According to DFT-r2SCAN, a Ga–Zn defect pair (Ga_Al–Zn_Al) in AlN (defect charge of -1) has a q_Bader(Al) for one atom 3.8 Å from the defect center of 2.41 e and a ⟨q_Bader⟩ over 2 Al atoms at 4.4 Å from the defect centre of 2.41 e.